- Cl at the [1-210](10-11) STGB in hcp Ru (tilt axis [1-210], boundary plane (10-11)), most open Ru substitutional site, solute coverage 1/0.66 nm⁻²: r2SCAN (remark: this method missed its lab check) segregation energy from a substitutional site in bulk Ru (negative if bound) -0.16 eV